[EAM (force field)] rhombohedral CoPt2Pd (No. 166): G_Hill = 66.91 GPa, Hill-averaged Young's modulus = 184.5 GPa, C11 = 381.0 GPa, C12 = 220.7 GPa, C13 = 191.5 GPa, C33 = 327.8 GPa
[SevenNet-l3i5 (machine-learned potential)] Li3AlGa2S6 (Cm): G_Hill = 12.17 GPa, Hill-averaged Young's modulus = 34.07 GPa, highest Γ-point phonon frequency of the simulation cell = 440.7 cm^-1, alloy formation enthalpy from the R3m parent compounds LiAlS2 and LiGaS2 = -2.872 meV per atom, Poisson's ratio (Voigt–Reuss–Hill average) = 0.400, aggregate compressional wave velocity V_P = 5.021 km/s